Calculated properties

Mo2SSe2Te (P3m1), Bi substituting for Te, 1 in 4 by HSE06 (remark: doubtful: a missing or small moment may come from starting with too little spin, or none) => total spin moment ms of the cell 0.000 Bohr magnetons, maximum local spin moment 0.000 Bohr magnetons
double perovskite RhZnLa2O6 by PBEsol+DMFT => largest persistent d-electron local moment in the paramagnet 0.784 Bohr magnetons, maximum instantaneous local moment of a d shell 1.405 Bohr magnetons
SrIrZn2 intermetallic (R3m, no. 160), substitutional Y on the Sr site, 1/8 substitution by vdW-DF-C09 => density of electronic states g(E) within roughly 0.4 eV on either side of the Fermi level 0.454 states/eV per atom
GaSF (P3m1, no. 156), sheet, 1 monolayer by HISS => calculated energy gap 5.4 eV